Simulation summary

Ba3Ge2Sb2 [Immm]
functional: r²SCAN+rVV10
Re(ε) at 633 nm: 4.7
dielectric loss factor ε″ at 633 nm wavelength: 7.3

Au6CuZn2 [C2/m]
functional: r²SCAN
Re(ε) at 633 nm: -15
dielectric loss factor ε″ at 633 nm wavelength: 5.0

GeSe3Si2Y6 [C2/m]
functional: r²SCAN
Re(ε) at 633 nm: 4.6
dielectric loss factor ε″ at 633 nm wavelength: 10

Pt9InSb2 [P4/mmm]
functional: r²SCAN
Re(ε) at 633 nm: 22
dielectric loss factor ε″ at 633 nm wavelength: 39

As3BaCu4 [P4/mmm]
functional: r²SCAN
Re(ε) at 633 nm: -3.8
dielectric loss factor ε″ at 633 nm wavelength: 6.8

AuS2Se3Sn6 [C2/m]
functional: r²SCAN+rVV10
Re(ε) at 633 nm: -0.15
dielectric loss factor ε″ at 633 nm wavelength: 23

Au2Ca3Ge3 [Cmcm]
functional: r²SCAN
Re(ε) at 633 nm: 8.4
dielectric loss factor ε″ at 633 nm wavelength: 15

NiPu [Cmcm]
functional: r²SCAN
Re(ε) at 633 nm: -1.1
dielectric loss factor ε″ at 633 nm wavelength: 24

Al2COTi4 [P-3m1]
functional: r²SCAN
Re(ε) at 633 nm: 2.2
dielectric loss factor ε″ at 633 nm wavelength: 18

Ga3Pd2Sr2 [C2/m]
functional: r²SCAN
Re(ε) at 633 nm: -3.7
dielectric loss factor ε″ at 633 nm wavelength: 14

In2S3Sn2 [C2/c]
functional: r²SCAN+rVV10
Re(ε) at 633 nm: 16
dielectric loss factor ε″ at 633 nm wavelength: 18

dimolybdenum nitride (Mo2N) [I41/amd]
functional: r²SCAN
Re(ε) at 633 nm: 9.5
dielectric loss factor ε″ at 633 nm wavelength: 25

AsHf4Si [P4/mcc]
functional: r²SCAN
Re(ε) at 633 nm: 4.4
dielectric loss factor ε″ at 633 nm wavelength: 21

Au8Cu4Y [I4/mmm]
functional: r²SCAN
Re(ε) at 633 nm: -12
dielectric loss factor ε″ at 633 nm wavelength: 9.8

PrOs2 [Fd-3m]
functional: r²SCAN
Re(ε) at 633 nm: -21
dielectric loss factor ε″ at 633 nm wavelength: 37

Heusler Pd2SnTm
functional: r²SCAN
Re(ε) at 633 nm: -7.2
dielectric loss factor ε″ at 633 nm wavelength: 15

AsBCa2Pd6 [Pmmn]
functional: r²SCAN
Re(ε) at 633 nm: -2.5
dielectric loss factor ε″ at 633 nm wavelength: 12

Au5La4Rh2 [P2/m]
functional: r²SCAN
Re(ε) at 633 nm: 0.45
dielectric loss factor ε″ at 633 nm wavelength: 16

Ba2CaLaS4 [P2/m]
functional: r²SCAN+rVV10
Re(ε) at 633 nm: 2.5
dielectric loss factor ε″ at 633 nm wavelength: 0.71

ThCo2Si2 [I4/mmm]
functional: r²SCAN
Re(ε) at 633 nm: 5.9
dielectric loss factor ε″ at 633 nm wavelength: 13

Ga4Mg5Pd [P4/mmm]
functional: r²SCAN
Re(ε) at 633 nm: -25
dielectric loss factor ε″ at 633 nm wavelength: 6.8

InPd2Y2 [C2/c]
functional: r²SCAN
Re(ε) at 633 nm: -8.2
dielectric loss factor ε″ at 633 nm wavelength: 14

GeSrZn [P63/mmc]
functional: r²SCAN
Re(ε) at 633 nm: 9.1
dielectric loss factor ε″ at 633 nm wavelength: 27

CuTi2Zn [P4/mmm]
functional: r²SCAN
Re(ε) at 633 nm: 1.8
dielectric loss factor ε″ at 633 nm wavelength: 14